r2SCAN+rVV10 gives (cyclopentadienyl)tris(dimethylamido)hafnium adsorbed on bare WC(0001) with an outermost W layer (slab cell with a surface area of 0.88 nm²) a shortest distance from the molecule's N to the surface's W of 2.31 Å, an elongation of the molecule's most stretched Hf-N bond on adsorption of 8 % and a net Bader charge of the adsorbed molecule of -0.51 e.